Within DFT-LDA, a (001) slab of Fe2AgS3 (slab thickness of about 11 Å) (remark: doubtful) is found to have a work function Φ of 5.34 eV. A (110)-oriented surface of HfZrAg in I4mm (11.3 Å slab) was studied in DFT (PBEsol), where its work function Φ equals 3.81 eV. Within DFT (PBEsol), a (10-10)-oriented surface of Co2Pd in P-62m (7.8 Å slab) is found to have a work function Φ of 4.64 eV. A (001)-oriented surface of Zr6NO2 in Pnnm (4.9 Å slab) was studied in hybrid DFT (HSE06), where its work function Φ equals 3.03 eV.